formula	symmetry	functional	result
LaCo2F7 (lanthanum cobalt fluoride)	Pnma, orthorhombic	r2SCAN+U	mass per unit volume 4.95 g/cm3; formation energy with respect to competing phases 76 meV atom⁻¹
Sc2Cr3S12 (scandium chromium sulfide)	C2/m, monoclinic	r²SCAN	mass per unit volume 3.10 g/cm3; formation energy with respect to competing phases 190 meV atom⁻¹; atomization energy per atom 4.10 eV per atom
CdCr3S4 (cadmium chromium sulfide)	Pmn2_1, orthorhombic	r²SCAN	mass per unit volume 4.13 g/cm3; formation energy with respect to competing phases 193 meV atom⁻¹; atomization energy per atom 3.62 eV per atom
NiAs-type VTe	P63/mmc	r2SCAN+rVV10	mass per unit volume 6.58 g/cm3; formation energy with respect to competing phases -61 meV atom⁻¹; atomization energy per atom 4.35 eV per atom
Zn2BeWN4 (zinc beryllium tungsten nitride)	I-4, tetragonal	r²SCAN	mass per unit volume 7.20 g/cm3; formation energy with respect to competing phases 14 meV atom⁻¹; atomization energy per atom 4.82 eV per atom
MgSb2SiTe6	P3, trigonal	r2SCAN+rVV10	mass per unit volume 5.54 g/cm3; formation energy with respect to competing phases 47 meV atom⁻¹; atomization energy per atom 2.99 eV per atom; total DOS at the Fermi energy 0.11 per eV per atom
F2NReSeY	P-1, triclinic	r2SCAN+rVV10	mass per unit volume 6.55 g/cm3; formation energy with respect to competing phases 98 meV atom⁻¹; atomization energy per atom 5.91 eV per atom
Zn2SbN3 (zinc antimony nitride)	Imm2, orthorhombic	r²SCAN	mass per unit volume 6.33 g/cm3; formation energy with respect to competing phases 79 meV atom⁻¹; atomization energy per atom 3.27 eV per atom
ScZr3Cr8Al6C6	Cm	r²SCAN	mass per unit volume 5.26 g/cm3; formation energy with respect to competing phases 17 meV atom⁻¹; atomization energy per atom 5.28 eV per atom; total DOS at the Fermi energy 0.31 per eV per atom
CoSnF4 (cobalt tin fluoride)	P2_1/c, monoclinic	r2SCAN+U+rVV10	mass per unit volume 5.10 g/cm3; formation energy with respect to competing phases 6 meV atom⁻¹
ZnZrN (zinc zirconium nitride)	P4/nmm, tetragonal	r²SCAN	mass per unit volume 7.38 g/cm3; formation energy with respect to competing phases 42 meV atom⁻¹; atomization energy per atom 5.24 eV per atom; total DOS at the Fermi energy 0.28 per eV per atom
TlYNbO2 (thallium yttrium niobium oxide)	P-1, triclinic	r²SCAN	mass per unit volume 8.10 g/cm3; formation energy with respect to competing phases 84 meV atom⁻¹; atomization energy per atom 5.96 eV per atom; total DOS at the Fermi energy 0.22 per eV per atom
Sc2Se4Zn spinel	-	r2SCAN+rVV10	mass per unit volume 4.76 g/cm3; atomization energy per atom 4.62 eV per atom
Bi2ZnTiO6 (bismuth zinc titanate)	C2/m, monoclinic	r2SCAN+D4	mass per unit volume 6.58 g/cm3
Pt2Se	P21/m	r2SCAN+rVV10	mass per unit volume 14.17 g/cm3; formation energy with respect to competing phases 90 meV atom⁻¹; total DOS at the Fermi energy 0.82 per eV per atom
BaMgO2 (barium magnesium oxide)	P4/nmm, tetragonal	r²SCAN	mass per unit volume 5.32 g/cm3; atomization energy per atom 5.19 eV per atom